Crystal  Case  Method  Remark  Lower limit of log10 of the uptake rate on Ru(0001) over that on fluorinated Si3N4 (250 °C)  Lower limit of log10 of the uptake rate on Ru(0001) over that on fluorinated Si3N4 (350 °C)  Upper limit of log10 of the uptake rate on Ru(0001) over that on fluorinated Si3N4 (250 °C)  Upper limit of log10 of the uptake rate on Ru(0001) over that on fluorinated Si3N4 (350 °C)
bare Ru(0001) versus amorphous Si3N4 with 4.3 F and 4.3 NH per nm²  initial uptake of tricarbonyl(trimethylenemethane)ruthenium after the inhibitor aniline (100 Pa; a full layer wherever it stays), precursor at 10 Pa  transition-state theory on r2SCAN+rVV10 (no better than guessing on published processes)  this method missed its lab check on sticking probabilities; first steps on ideal surfaces, not a film's selectivity; one patch of a glass that a learned potential made; the limits are for a further step that takes 1 s or no time; the slab has a lower form; this approach missed its lab check on selectivity; uptake on Ru(0001) may be too high; uptake on fluorinated Si3N4 may be too low  12.9  11.6  15.1  14.3